DFT results

Formula & Case & Method & Remark & Quadrupole coupling C_Q of ¹⁷O [MHz] \\
\hline
amorphous phase of In-Ga-Zn-O with 1:4:1 cation stoichiometry & O atom (bonded to 2 In and 1 Ga; 2.80 Å from the defect) at interstitial H (charge +1; as a hydroxyl; nearest metals Ga at 2.4 Å, Ga at 2.4 Å, Ga at 2.7 Å, In at 3.1 Å and Ga at 3.1 Å) & LAK on r2SCAN geometries & such values missed their lab check; a learned potential made the glass & 4.73 \\